Simulation summary

At the r²SCAN level, V$_4$Ir$_2$CN (P-3m1, #164) shows a density of states at the Fermi level of 0.52 per eV per atom.